Calculated properties

Calculations on Er2Ti2O5S2 (I4/mmm) with DFT-r2SCAN yield a formation energy of -3.21 eV per atom.